tetragonal PdTa in P4/nmm / r2SCAN meta-GGA (remark: without LO-TO splitting) / maximum zone-center phonon frequency (no LO-TO splitting) 197 cm^-1
Ga4BAs5 in I-4m2 / HSE06 hybrid DFT (remark: without LO-TO splitting) / maximum zone-center phonon frequency (no LO-TO splitting) 588 cm^-1
orthorhombic Ga6InP7 in Imm2, +2.4% biaxial strain in the (001) plane / r2SCAN meta-GGA (remark: without LO-TO splitting) / maximum zone-center phonon frequency (no LO-TO splitting) 374 cm^-1
Ti4MoCu3 in P4mm / r2SCAN meta-GGA (remark: without LO-TO splitting) / maximum zone-center phonon frequency (no LO-TO splitting) 286 cm^-1